r2SCAN+rVV10 run on C₃₀H₂₆F₈S₂ (P1̄) finished: enthalpy of formation = -0.3 eV atom⁻¹